First-principles data

surface reaction MoF6(a) → MoF5(a) + F(a) on the Si termination of tetragonal MoSi2(112) in the presence of 9.7 preadsorbed F atoms per nm², 1.24 nm² cell by harmonic transition-state theory on rev-vdW-DF2 (remark: this method missed its lab check on clean surfaces' barriers; the surface itself rearranges; the layer rearranges into a higher form than its reference, and a lower one may exist; an adsorbed state may be short-lived; it may split as it lands; the barrier may be too high, as the path starts above the reactants' lowest state; may include a further rebuilding of the surface) → log10 of the reverse rate constant in s⁻¹ at 300 °C, per site at unit coverages 12.6
the product complex of the gas-phase ligand exchange MoCl4 + AlI3 → MoCl3I + AlClI2, triplet by PBE0-D3(BJ)//ωB97X-D3(BJ) (remark: not checked against measurements) → enthalpy minus the summed enthalpies of the isolated reactants, all at 298 K -96.7 kJ mol⁻¹
amorphous InGaZnO_x (In/Ga/Zn molar ratio 4/2/3), O atom (bonded to 3 In and 1 Zn; 2.85 Å from the defect) at interstitial H (charge +1; as a hydroxyl; nearest metals Zn at 2.3 Å, Zn at 2.4 Å, In at 2.7 Å, In at 2.8 Å and Ga at 2.9 Å) by LAK on r²SCAN geometries (remark: such values missed their lab check; a learned potential made the glass; the structure isn't a minimum in HSE06; includes a lasting rearrangement of the glass) → NQCC C_Q for ¹⁷O -3.09 MHz
amorphous SiO2 between W(110) electrodes with 1.8 more O per nm², Si atom (bonded to 2 O at 1.62 to 1.76 Å and 2 W at 2.36 to 2.85 Å; 1.9 Å into the amorphous SiO2 from the electrode's outer plane) in a stack by r²SCAN (remark: one small model of the interface; the stack has a lower, rebuilt form) → ground-state atoms-in-molecules (AIM) charge on Si 1.35 e, number of extra electrons on the core-ionised atom in bands within approximately 1 eV of the Fermi level 0.02